Relaxed structures from a DFT study of Mo(CH2CHCH2)3 adsorbed on Mo(110) precovered with 9.1 O per nm²

They can include metastable forms and reference structures, such as a clean host or a free molecule. Learned potentials proposed many of the starting structures, and made any amorphous part.

A slab (C9H15Mo101O16), relaxed in rev-vdW-DF2 with the first 50 atoms held:
141
Lattice="13.6343 0 0 -4.5448 12.8545 0 0 0 25" pbc="T T F"
Mo 0 0 6
Mo 2.727 0 6
Mo 5.454 0 6
Mo 8.181 0 6
Mo 10.907 0 6
Mo -0.909 2.571 6
Mo 1.818 2.571 6
Mo 4.545 2.571 6
Mo 7.272 2.571 6
Mo 9.998 2.571 6
Mo -1.818 5.142 6
Mo 0.909 5.142 6
Mo 3.636 5.142 6
Mo 6.363 5.142 6
Mo 9.089 5.142 6
Mo -2.727 7.713 6
Mo 0 7.713 6
Mo 2.727 7.713 6
Mo 5.454 7.713 6
Mo 8.181 7.713 6
Mo -3.636 10.284 6
Mo -0.909 10.284 6
Mo 1.818 10.284 6
Mo 4.545 10.284 6
Mo 7.272 10.284 6
Mo 0.909 1.286 8.226
Mo 3.636 1.286 8.226
Mo 6.363 1.286 8.226
Mo 9.089 1.286 8.226
Mo 11.816 1.286 8.226
Mo 0 3.856 8.226
Mo 2.727 3.856 8.226
Mo 5.454 3.856 8.226
Mo 8.181 3.856 8.226
Mo 10.907 3.856 8.226
Mo -0.909 6.427 8.226
Mo 1.818 6.427 8.226
Mo 4.545 6.427 8.226
Mo 7.272 6.427 8.226
Mo 9.999 6.427 8.226
Mo -1.818 8.998 8.226
Mo 0.909 8.998 8.226
Mo 3.636 8.998 8.226
Mo 6.363 8.998 8.226
Mo 9.089 8.998 8.226
Mo -2.727 11.569 8.226
Mo 0 11.569 8.226
Mo 2.727 11.569 8.226
Mo 5.454 11.569 8.226
Mo 8.181 11.569 8.226
Mo 7.283 2.538 10.396
Mo 10.009 2.532 10.411
Mo 4.553 2.562 10.422
Mo 12.715 2.563 10.44
Mo 6.396 5.151 10.423
Mo -2.709 7.721 10.444
Mo -4.529 12.845 10.417
Mo 6.362 12.842 10.416
Mo 2.728 0.006 10.471
Mo 1.807 2.562 10.45
Mo 0.932 5.117 10.47
Mo 3.686 5.121 10.47
Mo 9.127 5.131 10.488
Mo 11.805 5.13 10.479
Mo 0.024 7.7 10.465
Mo 2.779 7.689 10.483
Mo 5.509 7.685 10.488
Mo 8.236 7.695 10.505
Mo -3.618 10.284 10.467
Mo -0.899 10.298 10.47
Mo 1.836 10.274 10.468
Mo 4.57 10.272 10.467
Mo 7.316 10.272 10.486
Mo 3.642 12.841 10.461
Mo 0.925 12.851 10.468
Mo 8.172 3.751 12.494
Mo 3.642 1.219 12.614
Mo 11.895 1.226 12.57
Mo 5.617 3.776 12.636
Mo 0.05 3.945 12.63
Mo -0.782 6.495 12.622
Mo 5.47 11.473 12.632
Mo 8.152 11.524 12.639
Mo 6.331 1.215 12.659
Mo 9.118 1.165 12.684
Mo 0.887 1.342 12.693
Mo 2.887 3.786 12.688
Mo 2.011 6.393 12.71
Mo 3.754 8.898 12.72
Mo 6.449 8.867 12.715
Mo -1.712 9.018 12.672
Mo 1.036 8.971 12.707
Mo 0.028 11.494 12.723
Mo 2.774 11.496 12.714
Mo -2.761 11.583 12.729
Mo 11.009 3.668 12.813
Mo 4.759 6.294 12.776
Mo 10.218 6.427 12.82
Mo 9.21 8.912 12.753
Mo 7.496 6.291 12.854
O 1.411 3.013 13.823
O 0.479 5.537 13.837
O 6.78 10.595 13.838
O 2.204 0.41 13.857
O 4.94 0.362 13.86
O 7.693 0.351 13.866
O 3.267 5.393 13.901
O 5.053 7.95 13.936
O 2.331 8.011 13.905
O 7.766 8.038 13.939
O -0.389 8.083 13.863
O 1.359 10.596 13.916
O 4.102 10.582 13.879
O -1.402 10.655 13.903
O 9.459 10.655 13.879
O 9.236 2.939 13.98
C 10.513 8.058 14.547
C 12.797 1.216 14.69
Mo 9.461 4.871 14.66
C 5.985 4.996 14.746
C 11.642 2.098 14.798
C 5.748 3.553 14.829
H -2.262 8.71 14.799
H 0.125 1.646 15.002
C 11.653 3.551 14.989
H 9.64 8.525 15.029
H 10.723 1.606 15.129
C 7.311 5.548 15.096
H 5.147 5.622 15.086
H 12.643 0.232 15.152
H 4.772 3.25 15.224
H -1.022 4.025 15.238
C 10.775 6.712 15.157
H 6.567 2.96 15.257
H -1.796 6.47 15.276
H 7.229 6.519 15.601
H 10.918 3.829 15.803
H 7.79 4.832 15.846
C 9.897 6.264 16.233
H 9.091 6.936 16.545
H 10.399 5.771 17.076

A slab (C9H15Mo101O16), relaxed in rev-vdW-DF2 with the first 50 atoms held:
141
Lattice="13.6343 0 0 -4.5448 12.8545 0 0 0 25" pbc="T T F"
Mo 0 0 6
Mo 2.727 0 6
Mo 5.454 0 6
Mo 8.181 0 6
Mo 10.907 0 6
Mo -0.909 2.571 6
Mo 1.818 2.571 6
Mo 4.545 2.571 6
Mo 7.272 2.571 6
Mo 9.998 2.571 6
Mo -1.818 5.142 6
Mo 0.909 5.142 6
Mo 3.636 5.142 6
Mo 6.363 5.142 6
Mo 9.089 5.142 6
Mo -2.727 7.713 6
Mo 0 7.713 6
Mo 2.727 7.713 6
Mo 5.454 7.713 6
Mo 8.181 7.713 6
Mo -3.636 10.284 6
Mo -0.909 10.284 6
Mo 1.818 10.284 6
Mo 4.545 10.284 6
Mo 7.272 10.284 6
Mo 0.909 1.286 8.226
Mo 3.636 1.286 8.226
Mo 6.363 1.286 8.226
Mo 9.089 1.286 8.226
Mo 11.816 1.286 8.226
Mo 0 3.856 8.226
Mo 2.727 3.856 8.226
Mo 5.454 3.856 8.226
Mo 8.181 3.856 8.226
Mo 10.907 3.856 8.226
Mo -0.909 6.427 8.226
Mo 1.818 6.427 8.226
Mo 4.545 6.427 8.226
Mo 7.272 6.427 8.226
Mo 9.999 6.427 8.226
Mo -1.818 8.998 8.226
Mo 0.909 8.998 8.226
Mo 3.636 8.998 8.226
Mo 6.363 8.998 8.226
Mo 9.089 8.998 8.226
Mo -2.727 11.569 8.226
Mo 0 11.569 8.226
Mo 2.727 11.569 8.226
Mo 5.454 11.569 8.226
Mo 8.181 11.569 8.226
Mo -0.002 0.005 10.442
Mo 7.273 2.543 10.388
Mo 10.019 2.527 10.433
Mo 4.546 2.563 10.417
Mo 12.712 2.569 10.449
Mo 6.391 5.149 10.422
Mo -2.705 7.718 10.433
Mo 6.354 12.843 10.432
Mo 2.721 0.011 10.472
Mo 1.805 2.564 10.451
Mo 0.93 5.119 10.47
Mo 3.684 5.121 10.466
Mo 9.134 5.12 10.479
Mo 11.804 5.132 10.482
Mo 0.026 7.702 10.467
Mo 2.776 7.684 10.477
Mo 5.515 7.683 10.481
Mo 8.246 7.68 10.476
Mo 4.572 10.248 10.467
Mo -3.621 10.28 10.461
Mo -0.895 10.302 10.469
Mo 1.842 10.27 10.472
Mo 7.309 10.261 10.477
Mo 3.648 12.83 10.47
Mo 0.926 12.853 10.467
Mo 8.166 3.768 12.491
Mo 3.642 1.225 12.621
Mo 6.323 1.214 12.645
Mo 0.057 3.949 12.626
Mo -0.791 6.508 12.62
Mo 8.204 11.478 12.614
Mo 9.077 1.202 12.684
Mo 11.869 1.222 12.704
Mo 0.864 1.345 12.715
Mo 2.895 3.794 12.675
Mo 5.602 3.771 12.659
Mo 2.011 6.4 12.708
Mo 6.534 8.805 12.713
Mo 3.785 8.894 12.715
Mo 9.217 8.942 12.684
Mo -1.693 9.049 12.651
Mo 1.048 8.969 12.711
Mo 5.51 11.441 12.678
Mo 0.047 11.505 12.721
Mo 2.801 11.482 12.723
Mo -2.732 11.619 12.727
Mo 11.005 3.708 12.828
Mo 4.761 6.298 12.763
Mo 7.483 6.277 12.803
Mo 10.16 6.486 12.809
O 10.383 0.214 13.832
O 1.429 3.028 13.814
O 0.479 5.55 13.827
O 6.867 10.498 13.833
O 7.641 0.34 13.863
O 2.211 0.423 13.874
O 4.936 0.357 13.861
O 3.267 5.396 13.897
O 2.353 8.017 13.903
O 5.13 7.961 13.923
O -0.409 8.098 13.862
O 4.111 10.539 13.896
O 1.375 10.598 13.912
O 9.504 10.637 13.856
O -1.384 10.672 13.9
O 9.257 3.022 14.003
C 10.392 8.111 14.524
Mo 9.428 4.956 14.668
C 6.002 5.129 14.69
C 12.849 1.39 14.775
C 5.852 3.668 14.832
H -2.442 8.836 14.78
C 11.721 2.313 14.866
C 11.694 3.759 15.004
H 5.134 5.705 15.044
C 7.293 5.765 15.043
H 9.463 8.522 14.972
H 0.2 1.782 15.053
H 10.797 1.829 15.185
H -1.013 4.306 15.209
C 10.724 6.799 15.155
H 12.646 0.427 15.259
H 6.713 3.147 15.271
H 4.906 3.334 15.277
H -1.837 6.604 15.262
H 7.164 6.775 15.466
H 10.944 4.023 15.808
H 7.767 5.159 15.878
C 9.877 6.336 16.25
H 9.077 7.001 16.591
H 10.408 5.849 17.078

A slab (C9H15Mo101O16), relaxed in rev-vdW-DF2 with the first 50 atoms held:
141
Lattice="13.6343 0 0 -4.5448 12.8545 0 0 0 25" pbc="T T F"
Mo 0 0 6
Mo 2.727 0 6
Mo 5.454 0 6
Mo 8.181 0 6
Mo 10.907 0 6
Mo -0.909 2.571 6
Mo 1.818 2.571 6
Mo 4.545 2.571 6
Mo 7.272 2.571 6
Mo 9.998 2.571 6
Mo -1.818 5.142 6
Mo 0.909 5.142 6
Mo 3.636 5.142 6
Mo 6.363 5.142 6
Mo 9.089 5.142 6
Mo -2.727 7.713 6
Mo 0 7.713 6
Mo 2.727 7.713 6
Mo 5.454 7.713 6
Mo 8.181 7.713 6
Mo -3.636 10.284 6
Mo -0.909 10.284 6
Mo 1.818 10.284 6
Mo 4.545 10.284 6
Mo 7.272 10.284 6
Mo 0.909 1.286 8.226
Mo 3.636 1.286 8.226
Mo 6.363 1.286 8.226
Mo 9.089 1.286 8.226
Mo 11.816 1.286 8.226
Mo 0 3.856 8.226
Mo 2.727 3.856 8.226
Mo 5.454 3.856 8.226
Mo 8.181 3.856 8.226
Mo 10.907 3.856 8.226
Mo -0.909 6.427 8.226
Mo 1.818 6.427 8.226
Mo 4.545 6.427 8.226
Mo 7.272 6.427 8.226
Mo 9.999 6.427 8.226
Mo -1.818 8.998 8.226
Mo 0.909 8.998 8.226
Mo 3.636 8.998 8.226
Mo 6.363 8.998 8.226
Mo 9.089 8.998 8.226
Mo -2.727 11.569 8.226
Mo 0 11.569 8.226
Mo 2.727 11.569 8.226
Mo 5.454 11.569 8.226
Mo 8.181 11.569 8.226
Mo 0.005 0 10.444
Mo 10.016 2.529 10.431
Mo 4.554 2.569 10.421
Mo 7.276 2.553 10.39
Mo 12.717 2.564 10.449
Mo 6.399 5.153 10.425
Mo -2.711 7.723 10.443
Mo 1.84 10.268 10.438
Mo 4.564 10.252 10.446
Mo 6.358 12.838 10.435
Mo 2.734 0.005 10.477
Mo 5.463 0.001 10.454
Mo 1.814 2.556 10.454
Mo 0.939 5.113 10.476
Mo 3.691 5.12 10.469
Mo 9.132 5.131 10.495
Mo 11.81 5.131 10.479
Mo 0.026 7.705 10.476
Mo 2.782 7.679 10.472
Mo 5.503 7.686 10.486
Mo 8.231 7.694 10.499
Mo -3.614 10.283 10.462
Mo -0.893 10.306 10.46
Mo 7.312 10.266 10.482
Mo 3.637 12.83 10.477
Mo 8.183 3.773 12.509
Mo 3.647 1.212 12.615
Mo 6.319 1.23 12.645
Mo 5.619 3.788 12.644
Mo 0.068 3.921 12.623
Mo -0.794 6.469 12.633
Mo 1.015 8.953 12.646
Mo 2.783 11.518 12.647
Mo 8.212 11.475 12.615
Mo 9.089 1.227 12.673
Mo 11.881 1.214 12.705
Mo 0.878 1.322 12.714
Mo 2.897 3.782 12.683
Mo 2.007 6.372 12.697
Mo 3.71 8.949 12.72
Mo 6.442 8.884 12.71
Mo 9.21 8.909 12.749
Mo -1.718 9.01 12.664
Mo 0.088 11.458 12.714
Mo 5.501 11.478 12.667
Mo -2.736 11.571 12.73
Mo 11.023 3.688 12.834
Mo 4.757 6.322 12.773
Mo 10.213 6.441 12.807
Mo 7.482 6.312 12.865
O 10.381 0.241 13.831
O 4.956 0.291 13.84
O 7.632 0.33 13.833
O 1.435 3.003 13.82
O 0.48 5.526 13.832
O -0.374 8.089 13.838
O 6.829 10.584 13.84
O 2.228 0.386 13.857
O 3.262 5.401 13.892
O 2.284 8.041 13.876
O 5.026 7.989 13.924
O 7.763 8.057 13.941
O -1.325 10.646 13.887
O 4.032 10.604 13.88
O 9.501 10.652 13.889
O 9.279 3.005 14.013
C 10.513 8.1 14.54
Mo 9.453 4.929 14.675
C 5.983 5.038 14.747
C 12.866 1.36 14.778
C 5.747 3.595 14.838
H -2.261 8.755 14.785
C 11.749 2.291 14.885
C 11.73 3.734 15.012
H 9.647 8.576 15.025
H 0.222 1.74 15.055
C 7.303 5.593 15.111
H 5.141 5.664 15.079
H 10.822 1.814 15.204
H 4.77 3.296 15.236
H -0.973 4.28 15.206
C 10.769 6.761 15.161
H 12.657 0.393 15.252
H 6.565 3.006 15.274
H -1.803 6.515 15.281
H 7.215 6.562 15.618
H 10.982 4.016 15.811
H 7.78 4.875 15.862
C 9.887 6.33 16.241
H 9.083 7.01 16.543
H 10.384 5.845 17.091
